Crystal  System  Functional  Remark  Result
trisilylamine adsorbed on bare Ru(0001)  coverage 0.99 per nm², reacted: split into Si3NH6 (on Ru) and 3 × H (on Ru), 3 Si-H bonds opened  r²SCAN+rVV10  -  adsorbate Bader charge (all original atoms) -0.12 e; work function change upon adsorption -0.41 eV
ClF3 on the TiN(111) surface passivated by a complete layer of NH where the next N layer would be  coverage 1.08 per nm², reacted: split into F2Cl (on Ti) and F (on Ti), 1 Cl-F bond opened  r²SCAN+rVV10  an idealized termination  adsorbate Bader charge (all original atoms) -1.48 e; work function change upon adsorption 2.20 eV
SOCl2 adsorbed on the clean Ir(111) surface  coverage 0.98 per nm², reacted: split into SO (on Ir) and 2 × Cl (on Ir), 2 S-Cl bonds opened  r²SCAN+rVV10  -  adsorbate Bader charge (all original atoms) -1.13 e; work function change upon adsorption -0.30 eV
GeCl4 adsorbed on the clean Rh(111) surface  coverage 1.01 per nm², reacted: split into Ge (on Rh) and 4 × Cl (on Rh), 4 Ge-Cl bonds opened  r²SCAN+rVV10  -  adsorbate Bader charge (all original atoms) -1.19 e; work function change upon adsorption -0.20 eV
acetic acid adsorbed on bare wurtzite ZnO(10-10)  coverage 0.75 per nm², reacted: split into C2H3O2 (on Zn) and H (on O), 1 O-H bond opened  r²SCAN+rVV10  -  adsorbate Bader charge (all original atoms) -0.11 e; change in vacuum level on adsorption -0.34 eV
F2 adsorbed on silicon (100)-(2×1) terminated with one H per dimer atom  coverage 0.85 per nm², reacted: split into 2 × F (on Si), 1 F-F bond opened  r²SCAN+rVV10  some Bader basins are ill defined  adsorbate Bader charge (all original atoms) -1.77 e